First-principles data

3C-SiC (space group F-43m), S on C's site, charge +1, 1 unpaired electron, no free-carrier scattering / PBEsol (partly with r²SCAN force constants) + T-matrix and Boltzmann transport (remark: the same calculation in r2SCAN missed its lab check on dopants that give free carriers; the defect's scattering is probably a little low; leaves out scattering by the defect's spin or reorientation; may not be converged in the phonon mesh) / threshold defect concentration (lowering the lattice thermal conductivity at 300 K by 10%): 8.1e+18 cm⁻³ / threshold defect concentration (lowering the lattice thermal conductivity at 300 K by 50%): 1.8e+20 cm⁻³
ZnO (zinc monoxide), Au replacing Zn (AuZn), charge state +1, off-center Au, phonon-carrier scattering neglected, directionally averaged / PBEsol (partly with r²SCAN force constants) + T-matrix and Boltzmann transport (remark: the same calculation in r2SCAN missed its lab check on dopants that give free carriers; the defect's scattering is probably a little low; sensitive to a small gap between the defect's levels) / threshold defect concentration (lowering the lattice thermal conductivity at 300 K by 10%): 7.1e+18 cm⁻³ / threshold defect concentration (lowering the lattice thermal conductivity at 300 K by 50%): 1.3e+20 cm⁻³
ZnInGaO4 (space group R3m), Mn on Zn's site, ordered model, charge +3, 2 unpaired electrons, no free-carrier scattering, averaged over directions / r²SCAN + T-matrix and Boltzmann transport (remark: this method missed its lab check on dopants that give free carriers; the defect's scattering is probably a little low; leaves out scattering by the defect's spin or reorientation; the real, disordered material conducts heat much less well) / threshold defect concentration (lowering the lattice thermal conductivity at 300 K by 10%): 1.3e+19 cm⁻³ / threshold defect concentration (lowering the lattice thermal conductivity at 300 K by 50%): 3.1e+20 cm⁻³
cubic indium sesquioxide, Ni replacing In (NiIn), site In (S6), q = -1, 2 unpaired electrons, free-carrier scattering off / HSE06 (partly with r²SCAN force constants) + T-matrix and Boltzmann transport (remark: the same calculation in r2SCAN missed its lab check on dopants that give free carriers; the defect's scattering is probably a little low; leaves out scattering by the defect's spin or reorientation) / threshold defect concentration (lowering the lattice thermal conductivity at 300 K by 10%): 3.8e+20 cm⁻³